r2SCAN+rVV10//rev-vdW-DF2 gives the reaction Mo((CH3)3CN)2(N(CH3)2)2(g) + 6 AlH3(N(CH3)3)(g) → Mo(s) + 6 AlH2(N(CH3)2)(g) + 4 N(CH3)3(g) + 3 C2H6(g) (remark: this method missed its lab check, putting depositions too far uphill) a ΔE_elec of reaction of 1.17 eV, a Gibbs free energy of reaction at 200 °C and 1 bar partial pressure of each gas of -3.37 eV, a Gibbs free energy of reaction at 300 °C and 1 bar partial pressure of each gas of -4.30 eV and a Gibbs free energy of reaction at 400 °C and 1 bar partial pressure of each gas of -5.21 eV.
RPBE//rev-vdW-DF2 gives the reaction 8/3 MoSi2(s) + Mo(CO)6(g) → 3 SiO2(s) + 11/3 MoC(s) + 7/3 SiC(s) (remark: this method missed its lab check, putting depositions too far uphill) a ΔE_elec of reaction of -11.24 eV, a Gibbs free energy of reaction at 200 °C and 1 bar partial pressure of each gas of -9.18 eV, a Gibbs free energy of reaction at 300 °C and 1 bar partial pressure of each gas of -8.74 eV and a Gibbs free energy of reaction at 400 °C and 1 bar partial pressure of each gas of -8.31 eV.
DFT (PBEsol) predicts that a single Cu adatom on bare Ge(100), with buckled dimers (p(2×2)) (unreacted with the surface) (remark: the same calculation in r2SCAN+rVV10 missed its lab check; an atom lies within the surface) has an energy required to remove the adatom from the surface to vacuum as a free atom of 3.22 eV.
HSE06 (partly with r2SCAN force constants) + T-matrix and Boltzmann transport predicts that a Pᵢ center in GaAs (q = +1, n_def = 1 × 10²⁰ cm⁻³, no scattering by free carriers) (remark: the same calculation in r2SCAN missed its lab check on dopants that give free carriers; the defect's scattering is probably a little low; from a small supercell, whose images affect the defect strongly) has a lattice thermal conductivity at 300 K with a boundary scattering length of 20 nm of 5.19 W/m·K, a lattice thermal conductivity at 300 K with a boundary scattering length of 100 nm of 8.98 W/m·K and a lattice thermal conductivity at 300 K with a boundary scattering length of 1000 nm of 12.9 W/m·K.
rev-vdW-DF2 gives Rh(acac) adsorbed on Si-terminated MnP-type RhSi(011) (axes b < a < c) (acac: acetylacetonate) a minimum bond length from adsorbed-species rhodium to surface silicon of 2.37 Å, a shortest bond from adsorbate Rh to surface Rh of 2.71 Å, a minimum bond length from adsorbed-species oxygen to surface silicon of 1.70 Å, a longest C-C bond length in the adsorbate of 1.50 Å, a longest C-O bond length in the adsorbate of 1.40 Å and a longest Rh-C bond length in the adsorbate of 2.23 Å.
r2SCAN+rVV10 gives the added Al atom (originally bonded to 5 F) carrying 2 NMe3 on α-AlF₃(011̄2) with an added AlF₃ monomer (surface unit cell of 1.92 nm²) (remark: a state may be metastable) a QTAIM charge of the Al atom of 2.59 e, a total Bader charge of the ligands of 0.15 e, an outward displacement of the Al atom of 0.75 Å, a shortest Al-surface bond distance, d_min of 1.81 Å and a Nb(Al–surface), remaining of 2.
r2SCAN+rVV10 gives the etch step (*Ge)2(*GeH)SiH + F2(g) → (*Ge)(*GeH)SiHF + *GeF (F2 breaking the Si-Ge back bond; Ge in place of three of the site's Si neighbours) on silicon (100)-(2×1) with a single hydrogen on each dimer atom (surface unit cell of 1.18 nm²) (remark: not checked against measurements) a reaction energy from the separated reactants to the product of -6.28 eV.
r2SCAN+rVV10 gives the reaction Ga(hfac)* + Cl* + Hhfac(g) → Ga(hfac)2* + HCl(g) at a top Ga atom (originally bonded to 3 N and 2 Cl) on GaN(0001), with three Cl for every four top Ga atoms (1.05 nm² cell) (remark: not checked against measurements; a state may be metastable; crowded by its periodic images; the polar slab has an unscreened field) an energy change on ligand uptake of 2.87 eV.
RPBE on r2SCAN geometries predicts that Pt migration by the vacancy mechanism in TiN in Fm-3m (on N's site, paired with a vacancy of N) (remark: the same calculation in r2SCAN missed its lab check) has a diffusion activation energy at constant vacancy concentration of 3.03 eV.
r2SCAN+rVV10 predicts that an isolated slab with 6 metal-atom layers built from bulk P42/nmc HfO₂ in the (110) orientation (indices for (a, b, c) = (3.6, 3.6, 5.2) Å, substitutional NH on O sites, 1 per 26 Å² on each side) (remark: not checked against measurements; the film left that phase as it relaxed, and what it became depends on the search) has a mean surface M–(μ_2-NH) distance of 2.12 Å, an average Bader charge of surface NH bonded to 2 cations of -1.16 e, a mean bond distance from surface O to its 2 nearest-neighbor cations of 2.01 Å, a mean Bader charge of 2-coordinate oxygen at the surface of -1.28 e, a mean bond distance from surface O to its 3 nearest-neighbor cations of 2.07 Å and a mean Bader charge of 3-coordinate oxygen at the surface of -1.31 e.
PBE0-D3(BJ)//ωB97X-D3(BJ) predicts that e + Fe(CO)₃(PH₃) → PH₃ + Fe(CO)₃+ + 2e (dissociative ionization, gas phase) (remark: not checked against measurements; a ground state's spin is unsure) has an Eth (thermochemical, 0 K) of 8.27 eV.
HSE06-D3(BJ)//r2SCAN+rVV10 with a ωB97M-V cluster correction predicts that the reaction Si2H6(g) → SiH3* + SiH3* (dissociative adsorption) at the two atoms of one dimer (bare Si and bare Si) on otherwise H-covered Si0.25Ge0.75(001)-2×1, strained to the lattice of Si (−3.0%) (2.36 nm² cell) (remark: not checked against measurements; one random arrangement of the alloy) has a pre-reaction adsorption energy, negative when bound of -0.61 eV and a reaction energy relative to the separated reactants of -2.74 eV.